InGaZnO₄ quenched into the amorphous state at 3 K ps⁻¹, O atom (neighbours Zn at 1.98 Å (which has 4 O), In at 2.03 Å (4 O), In at 2.13 Å (6 O); 2.42 Å from the defect) at an O vacancy (charge +2; the missing O was bonded to 1 In, 1 Ga and 2 Zn; nearest metals Zn at 2.1 Å, Zn at 2.3 Å, In at 2.5 Å, Zn at 3.0 Å and Ga at 3.1 Å) by HSE06 on r²SCAN geometries (remark: such values missed their lab check; a learned potential made the glass; includes a lasting rearrangement of the glass; the sign means little, as η is near 1) -> NQCC C_Q for ¹⁷O -3.77 MHz, quadrupolar asymmetry 0.91